{"formula": "6-cation-layer unsupported (001) slab of anatase TiO2 (space group I41/amd)", "case": "2×2 slab, 3 NH replacing as many O per surface per 57 Å² cell", "xc": "PBEsol on r2SCAN+rVV10 geometries", "remark": "not checked against measurements; these methods wrongly put other TiO2 phases below rutile", "energy relative to the bulk rutile (P42/mnm) phase and free NH3 and H2O at 0 K [meV per cation]": 450.3, "energy of the parent bulk crystal relative to bulk rutile (P42/mnm) [meV per cation]": -63.4}